{"formula": "wurtzite AlN", "sg": "P63mc", "case": "Hf on Al's site next to interstitial H, charge +1, spin 1/2, about Cs symmetry, nucleus: Hf with 5 N at 2.03 to 2.92 Å and 1 H at 2.08 Å, part of the defect, 2.08 Å from the atom with the most spin", "xc": "DD-PBE0 on HSE06 geometries", "remark": "this charge is never the stable one", "spin density integrated over the atom's Voronoi cell [electrons]": 0.017}
{"formula": "4H-carborundum", "sg": "P6₃mc", "case": "carbon-on-silicon antisite neighboring vanadium at the silicon position, 4H polytype, charge 0, spin 1/2, on the quasi-cubic site of Si and the quasi-cubic site of Si, about C1 symmetry, nucleus: V with 4 C at 1.96 to 1.99 Å, part of the defect and with the most spin", "xc": "r2SCAN on HSE06 geometries", "spin density integrated over the atom's Voronoi cell [electrons]": 0.970}
{"formula": "monoclinic HfO2", "sg": "P21/c", "case": "F on O's site next to Nb on Hf's site, charge +1, spin 1/2, on the O site with 3 Hf at a mean 2.08 Å, about C1 symmetry, nucleus: Hf with 7 O at 2.04 to 2.25 Å, 3.56 Å from the atom with the most spin", "xc": "r2SCAN on HSE06 geometries", "spin density integrated over the atom's Voronoi cell [electrons]": 0.004}
{"formula": "diamond (carbon)", "case": "substitutional gallium, charge 0, spin 1/2, about C3v symmetry, nucleus: C with 4 C at 1.53 to 1.55 Å, 2.34 Å from the atom with the most spin, mean of 3 alike", "xc": "r2SCAN on HSE06 geometries", "spin density integrated over the atom's Voronoi cell [electrons]": 0.039}
{"formula": "zinc-blende Si₀.₅Ge₀.₅", "sg": "F4̄3m", "case": "technetium at the silicon position, an ordered alloy, charge 0, spin 1/2, about D2d symmetry, nucleus: Si with 4 Ge at 2.40 Å, 7.85 Å from the atom with the most spin, mean of 8 alike", "xc": "DD-PBE0 on HSE06 geometries", "spin density integrated over the atom's Voronoi cell [electrons]": -0.001}
{"formula": "baddeleyite (zirconium oxide)", "case": "fluorine at the oxygen position neighboring titanium at the zirconium position, charge 0, spin 1/2, on the O site with 3 Zr at a mean 2.09 Å, about C1 symmetry, nucleus: O with 1 Ti at 2.08 Å and 3 Zr at 2.14 to 2.24 Å, 2.08 Å from the atom with the most spin", "xc": "r2SCAN on HSE06 geometries", "spin density integrated over the atom's Voronoi cell [electrons]": 0.020}
{"formula": "zinc-blende gallium(III) phosphide", "case": "magnesium at the gallium position neighboring zinc at the gallium position, charge -1, spin 1/2, about Cs symmetry, nucleus: P with 4 Ga at 2.36 to 2.37 Å, 7.54 Å from the atom with the most spin", "xc": "PBEsol on HSE06 geometries", "remark": "probably depends on the cell's size", "spin density integrated over the atom's Voronoi cell [electrons]": 0.028}
{"formula": "anatase (titania)", "case": "vanadium at the titanium position, charge -1, spin 1, about C2v symmetry, nucleus: Ti with 6 O at 1.88 to 1.99 Å, 3.75 Å from the atom with the most spin, mean of 2 alike", "xc": "PBEsol on HSE06 geometries", "spin density integrated over the atom's Voronoi cell [electrons]": 0.039}
{"formula": "beta-trisilicon tetranitride", "case": "carbon at the silicon position neighboring hafnium at the silicon position, charge +1, spin 1/2, about C1 symmetry, nucleus: Si with 4 N at 1.73 Å, 1.73 Å from the atom with the most spin", "xc": "DD-PBE0 on HSE06 geometries", "spin density integrated over the atom's Voronoi cell [electrons]": 0.008}
{"formula": "ordered Hf₀.₅Zr₀.₅O₂", "sg": "Pc", "case": "platinum at the hafnium position, polar orthorhombic phase, Hf and Zr in alternate (001) planes, charge -3, spin 1/2, about C1 symmetry, nucleus: Zr with 7 O at 2.07 to 2.32 Å, 3.9 Å from the atom with the most spin", "xc": "r2SCAN on HSE06 geometries", "remark": "this charge is never the stable one", "spin density integrated over the atom's Voronoi cell [electrons]": 0.010}
{"formula": "rutile stannic oxide", "case": "indium at the tin position, charge 0, spin 1/2, about Cs symmetry, nucleus: Sn with 6 O at 1.99 to 2.15 Å, 2.15 Å from the atom with the most spin", "xc": "PBEsol on HSE06 geometries", "spin density integrated over the atom's Voronoi cell [electrons]": -0.005}
{"formula": "hexagonal La2O3", "sg": "P-3m1", "case": "Hf on La's site next to Sr on La's site, charge +1, spin 1/2, about C1 symmetry, nucleus: La with 7 O at 2.33 to 2.75 Å, 2.66 Å from the atom with the most spin", "xc": "DD-PBE0 on HSE06 geometries", "remark": "a lower, rearranged state exists", "spin density integrated over the atom's Voronoi cell [electrons]": 0.008}
{"formula": "diamond cubic elemental silicon", "case": "substitutional selenium neighboring interstitial hydrogen, charge 0, spin 1/2, about C3v symmetry, nucleus: Si with 1 H at 1.53 Å and 3 Si at 2.33 Å, 4.59 Å from the atom with the most spin", "xc": "DD-PBE0 on HSE06 geometries", "remark": "the cell is far too small for this state", "spin density integrated over the atom's Voronoi cell [electrons]": 0.006}
{"formula": "α-aluminium oxide", "sg": "R3̄c", "case": "interstitial iridium, charge -2, spin 1/2, about C1 symmetry, nucleus: Ir with 4 Al at 2.21 to 2.53 Å and 4 O at 2.28 to 2.51 Å, part of the defect and with the most spin", "xc": "DD-PBE0 on HSE06 geometries", "remark": "a lower, rearranged state exists", "spin density integrated over the atom's Voronoi cell [electrons]": 0.679}
{"formula": "bixbyite indium sesquioxide", "sg": "Ia3̄", "case": "germanium at the indium position neighboring zinc at the indium position, charge +1, spin 1/2, on the In site with 6 O at a mean 2.18 Å and the In site with 6 O at a mean 2.19 Å, about C1 symmetry, nucleus: Ge with 6 O at 1.89 to 1.98 Å, part of the defect, 5.23 Å from the atom with the most spin", "xc": "DD-PBE0 on HSE06 geometries", "remark": "a lower, rearranged state exists", "spin density integrated over the atom's Voronoi cell [electrons]": 0.000}
{"formula": "zinc-blende GaAs", "sg": "F-43m", "case": "interstitial W, charge +1, spin 1/2, about C3v symmetry, nucleus: W with 4 Ga at 2.57 to 2.74 Å and 6 As at 2.78 to 2.89 Å, part of the defect and with the most spin", "xc": "HSE06", "spin density integrated over the atom's Voronoi cell [electrons]": 0.735, "s contribution to the site's PAW-sphere spin magnetisation [electrons]": 0.045, "p-orbital spin population in the atom's PAW sphere [electrons]": 0.001, "d-orbital spin population in the atom's PAW sphere [electrons]": 0.580}